Simulation summary

| formula | space group | method | remark | enthalpy of mixing ΔH_mix with respect to pure Fm3̄m silver and Fm3̄m platinum [meV per atom] |
|---|---|---|---|---|
| AgPt | P4/mmm, no. 123 | DFT (r2SCAN) | doubtful: it includes the strain energy of another functional's geometry | 12.80 |